DFT results

compound; space group; case; method; remark; result
chalcopyrite zinc germanium diarsenide; -; -; PBEsol; -; calculated energy gap between occupied and unoccupied states 0.157 eV
orthorhombic Ge₂Si₅Sn; Pmm2; neutral vacancy on the Ge sublattice (site 1 of 2), 32-site supercell; HSE06; -; calculated energy gap between occupied and unoccupied states 0.000 eV
monoclinic As₂Ga₆P₃Sb; Cm; Sn at the As position (site 2 of 2), 1/6 substitution; LDA; -; calculated energy gap between occupied and unoccupied states 0.000 eV
monoclinic Cd₇S₃SeTe₃; Cm; I at the Te position (site 1 of 3), 1/9 substitution; PBEsol; -; calculated energy gap between occupied and unoccupied states 0.000 eV
orthorhombic Li₂O₃Ta; Fddd; Cd at the Li position (site 1 of 2), x_Cd = 12.5%; HSE06; doubtful: a missing or small moment may come from starting with too little spin, or none; calculated energy gap between occupied and unoccupied states 0.000 eV
Mg3Cd2ZnTe6; P-4m2; Bi substituting for Te (site 2 of 3), 1 in 24; HSE06; -; calculated energy gap between occupied and unoccupied states 0.000 eV
monoclinic CdMg₂S₆Zn₃; Cm; neutral interstitial Cd, 24-site supercell; DD-RSH-CAM; -; calculated energy gap between occupied and unoccupied states 1.916 eV
In4AlSb5; I-4m2; Te substituting for Sb (site 3 of 3), 10% Te; vdW-DF3-opt2; -; calculated energy gap between occupied and unoccupied states 0.000 eV
orthorhombic GeSi; Amm2; +1.5% biaxial strain in the (10-10) plane; GFN1-xTB (tight binding); -; calculated energy gap between occupied and unoccupied states 0.023 eV
orthorhombic HfSnTe₄; Cmc2₁; -; LDA; -; calculated energy gap between occupied and unoccupied states 0.180 eV
SnGe3Si6; Cm; neutral Si vacancy (site 6 of 6), 30-atom cell; HSE06; doubtful: the moment doesn't fit the electron count, so bands are partly filled on this k-mesh; "calculated energy gap between occupied and unoccupied states 0.000 eV; total magnetization of the cell 1 μ_B; maximum spin magnetic moment on a single atom 0.119 μ_B"
β-plumbic oxide; -; -; mBEEF; -; calculated energy gap between occupied and unoccupied states 0.000 eV